compound & space group & functional & plasma energy [eV] & v$_{F}$,rms [×10⁵ m/s] & figure of merit ρ$_{0λ}$ [×10⁻¹⁶ Ω m²] \\
\hline
Zn$_{6}$PtRhBa$_{2}$ & Fm$\bar{3}$m & r2SCAN & 3.38 & 6.86 & 31.7 \\